* rhombohedral Zn3InAlO6 (zinc indium aluminum oxide) (R3m, rhombohedral), ε_biax = +0.5% in the (0001) plane: LDA calculated band gap 1.42 eV
* FeNiB2 (Amm2), +2% uniaxial strain along [010]: AM05 density of states within about 0.2 eV of the Fermi level 0.486 states/eV per atom, mean Fermi velocity 2.851 10⁵ m/s, spin polarisation near the Fermi level 0.83 %, largest spin moment on one atom 0.962 μB